## wurtzite GaN, Ge dopant on a N site, net spin moment: 2 μB for charge +1, 1 μB for charge 0
r2SCAN + one-dimensional multiphonon theory with HSE06 coupling results
remark: from an extrapolated curve; such values missed their lab check badly, and real capture can be far faster
direct non-radiative multiphonon capture cross-section for holes at 300 K, defect initially in charge state 0: 1.6e-15 cm²

## HfO2:Ca (Pca2₁, 3.12% cation-site substitution, 1.56% of O sites vacant for charge balance), (111) film, in-plane biaxial strain -3%, a single quasi-random Hf31CaO63 configuration
LDA results
remark: not checked against measurements
tr(ε^S)/3 (static, relative): 20.5
static relative permittivity ε_r along the film normal at constant strain: 22.4
orientationally averaged ε_∞: 5.12
static dielectric tensor component ε_11 at fixed strain, with 1 along the long axis a: 17.8
ε_b at fixed strain (static): 21.3
ε_33^S (static, polar axis c): 22.3

## isolated Ar⁰–Co⁰ atom pair, lowest electronic state found, relative to the separated-atom limit
scalar-relativistic r2SCAN results
remark: not checked against measurements
potential energy of interaction with the atoms 0.2 Å apart: 9216.0 eV
potential energy of interaction with the atoms 0.25 Å apart: 5755.8 eV
potential energy of interaction with the atoms 0.3 Å apart: 3740.4 eV
potential energy of interaction with the atoms 0.35 Å apart: 2504.7 eV
potential energy of interaction with the atoms 0.4 Å apart: 1740.2 eV
potential energy of interaction with the atoms 0.45 Å apart: 1255.2 eV

## W(110) (clean surface), reaction HfCp(OMe)3 → C8H13HfO3* + H* (by C-H scission; HfCp(OMe)3 = (cyclopentadienyl)trimethoxohafnium) at a full inhibitor layer of (dimethylamino)trimethylsilane (bound by SiMe3(NMe2) → SiC5H14N* + ½ H2; 2.0 per nm²), A = 1.48 nm², P = 10 Pa
transition-state theory on rev-vdW-DF2//r2SCAN+rVV10 results
remark: not checked against measurements; assumes that the H is carried off; the inhibitors move aside, over an unknown barrier; with estimated vibrations
log10 of the net rate per site in s⁻¹ at 150 °C, for this reaction in the absence of competing ones: -11.2
log10 of the net rate per site in s⁻¹ at 250 °C, for this reaction in the absence of competing ones: -10.5
log10 of the net rate per site in s⁻¹ at 350 °C, for this reaction in the absence of competing ones: -10.0

## post-reactive complex for NbBr5 + AlH3 → NbHBr4 + AlH2Br (ligand exchange, gas phase), multiplicity = 1
PW6B95-D3(BJ)//ωB97X-D3(BJ) results
remark: not checked against measurements
H(298 K) − ΣH(free reactants, 298 K): -180.6 kJ mol⁻¹

## TiN (Fm-3m), (311) cleavage, cleaved between atomic layers 0.64 Å apart, one surface N-terminated and the other Ti-terminated
r²SCAN results
remark: r2SCAN probably overstates the clean faces' magnetism
rigid decohesion energy at an opening of 0.15 Å: 0.221 J m⁻²
rigid decohesion energy at an opening of 0.3 Å: 0.729 J m⁻²
rigid decohesion energy at an opening of 0.45 Å: 1.366 J m⁻²
rigid decohesion energy at an opening of 0.52 Å: 1.678 J m⁻²
rigid decohesion energy at an opening of 0.6 Å: 2.036 J m⁻²
rigid decohesion energy at an opening of 0.8 Å: 2.889 J m⁻²

## O vacancy with added H and OH near the interface of amorphous SiO2 on amorphous InGaZnO4 (model 2), 1.7 angstroms inside the SiO2 (amorphous) from interface 1
r²SCAN results
remark: one site in one model; this method missed its lab check
O-H bond length, charge state 0: 0.960 angstrom
ω_e of the O-H stretch, charge state 0: 3848 cm^-1
anharmonic O-H stretch wavenumber, charge state 0: 3682 cm^-1
harmonic O-D stretching-mode wavenumber in the 0 charge state: 2801 cm^-1
anharmonic O-D LVM wavenumber, q = 0: 2712 cm^-1

## F/H-terminated AlN(10-10) (one F per surface Al, one H per surface N), etch step *AlF + *NH + HF(g) → *AlF-F + *NH-H (HF splitting its H-F bond over AlF and NH), periodic slab with a lateral area of 0.93 nm²
r2SCAN+rVV10 results
new Al-F bond length in the product: 1.72 angstrom
new N-H bond length in the product: 1.04 angstrom

## gas-phase reaction [V(NH2)4]2 → 2 V(NH2)4
a collision-limit estimate on PBE0-D3(BJ) results
remark: not checked against measurements; a ground state's spin is unsure; at the collision or kT/h limit
log10 of the upper limit to the high-pressure-limit rate constant (s⁻¹) at 300 °C: 13.1
log10 of the upper limit to the high-pressure-limit rate constant (s⁻¹) at 400 °C: 13.1

## Hf0.75Zr0.25O2:Sr (Pca2₁, 6.25% cation-site substitution, 3.12% of O sites vacant for charge balance), fully relaxed, one Hf23Zr7Sr2O62 special quasirandom structure (SQS), single-domain, x_1 along the long axis and x_3 along P, with P referenced to fluorite
r2SCAN+rVV10 results
remark: not checked against measurements
piezoelectric coefficient d33: -2.6 pm/V
piezoelectric coefficient d31: -1.3 pm/V
piezoelectric coefficient d32: -3.6 pm/V
piezoelectric coefficient d15: -3.2 pm/V
piezoelectric coefficient d24: 5.5 pm/V
effective piezoelectric coefficient d33,f of a clamped film along c: -4.14 pm/V

## ZrO2:Y (Pca2₁, 6.25% cation-site substitution, 1.56% of O sites vacant for charge balance), mechanically free, single SQS configuration Zr30Y2O63, uniform polarization flip, spacer layers turn polar and polar layers turn into spacers
r2SCAN+rVV10 results
remark: this method missed its lab check; real films switch at far lower fields
forward intrinsic coercive field (maximum-slope estimate from the switching path): 7.4 MV/cm
backward-switching intrinsic E_c, from the steepest gradient of the energy–polarization path: 5.7 MV/cm

## gas-phase reaction BMe2(nPr) → BHMe2 + propene
r2SCAN-D4//PBE0-D3(BJ) results
remark: not checked against measurements
enthalpy of reaction at 298 K: 130.1 kJ mol⁻¹

## Al_Hf–V_O pair at the 180° (100) DW in polar o-phase Hf0.5Zr0.5O2 (Pca2_1), with the tetragonal pattern reversed and the polar layers in register, cations ordered in planes that alternate along c, charge +1, defect at (0, 0, 0) and (-0.25, -0.25, 0.25) of the non-polar parent's cell, 3-fold O site, one defect per 51 Å² of wall, wall moving with oxygen crossing the cation plane
LDA on r2SCAN+rVV10 geometries results
remark: not checked against measurements; the wall slides freely from some places; a well on the path isn't counted; uncorrected for its images' field, which can attract the wall
overall energy barrier for the domain wall to pass the defect, easier direction: 0.991 eV
largest overall uphill energy for the domain wall to get past the defect, harder of the two directions: 1.048 eV

## Al(CH3CH(CH2)CH3)3Cl surface species on the Al-terminated (110) facet of γ-phase TiAl
RPBE//rev-vdW-DF2 results
remark: the same calculation in rev-vdW-DF2 missed its lab check
formation energy relative to Al(s), CH4(g), HCl(g) and H2(g): 8.79 eV

## a 6-atom Ni cluster on Mo(110), unreacted with the surface
r2SCAN+rVV10 results
remark: this method missed its lab check
energy of the heaped or upright form less the flat-lying form: 1.24 eV

## Re single atom on defective free-standing 1H-MoS2 monolayer with a seven-atom vacancy (1 Mo + its 6 S neighbours)
rev-vdW-DF2 on r2SCAN+rVV10 geometries results
remark: the same calculation in r2SCAN+rVV10 missed its lab check; includes a lasting relaxation of the sheet; the empty opening is metastable
transition-state energy for passing through the sheet, relative to an adatom on the pristine sheet: -5.97 eV